First-principles data

At the GGA-PBEsol level, F substituting for O in Bi2O2S in I4/mmm (1 in 10) shows an a-axis lattice constant of 3.853 angstrom, a cell parameter along the c axis of 11.90 angstrom, a doped-site bond distance d_avg, averaged over the 4 nearest neighbours of 2.461 angstrom and a ΔV/V (per-atom volumes) of 1.342 %.

At the PBE+D3(BJ) level, Zr2TiS3Se3 in R3 shows an a-axis lattice constant of 6.247 angstrom, a cell parameter along the c axis of 17.47 angstrom, a density of 4.754 g/cm3, a mean nearest-neighbour (NN) spacing of 2.508 angstrom and an average layer spacing d_avg of 5.823 angstrom.

According to GGA-PBEsol, a (100) slab of ZrTiSi2 (~10 Å thick, indexed on the ordered crystal's axes) has an a-axis lattice constant of 3.695 angstrom, a b-axis length of 6.734 angstrom, a mean nearest-neighbour (NN) spacing of 2.547 angstrom and a separation of the outermost nuclei along the surface normal of 8.758 angstrom.

According to GGA-PBEsol, a niobium-for-hafnium substitution (Nb_Hf) (site 3 of 3) in Hf5Al2C3 in R-3m (20% Nb doping) has an a-axis lattice constant of 3.220 angstrom, a cell parameter along the c axis of 50.40 angstrom, a doped-site bond distance d_avg, averaged over the 3 nearest neighbours of 2.208 angstrom and a ΔV/V (per-atom volumes) of -2.688 %.